First-principles data

| Compound | Symmetry | System | Theory | Calculated electronic band gap [eV] |
|---|---|---|---|---|
| titanium rhodium silicide TiRhSi | - | (100) surface slab, ~12 Å thick | HSE | 0.00 |
| niobium vanadium gallium fluoride NbV₂Ga₃F₁₈ | P1̄, No. 2 | - | GW (G0W0@r2SCAN) | 1.98 |
| CsICl₆ | R3̄m, No. 166 | - | HSEsol | 3.05 |
| iridium fluoride IrF₃ | R3̄c, No. 167 | (112̄0) facet, slab thickness = 7.4 Å | GGA-PBEsol | 0.24 |
| Y₈Ti intermetallic | I4/mmm, No. 139 | (101) facet, slab thickness = 8.8 Å | GGA-PBEsol | 0.00 |
| MgNi4Ga3 | R-3m | (10-10) surface, 3.6 Å film | HSE | 0.00 |
| HfZr₂SiC₄(112̄0) surface | P3m1, No. 156 | slab thickness = 3.4 Å | HSE | 1.69 |
| magnesium yttrium chromium boride MgY₂CrB | P4/mmm, No. 123 | - | PBEsol+DMFT | 0.00 |